{"compound": "ordered Ba0.25Sr0.75O", "space_group": "Pm-3m", "system": "Se_O (next to 2 Ba and 4 Sr), substituted fraction x = 1/16", "method": "r2SCAN+rVV10", "calculated widest gap in the density of states around EF [eV]": 2.504, "calculated HOMO-LUMO gap [eV]": 2.504}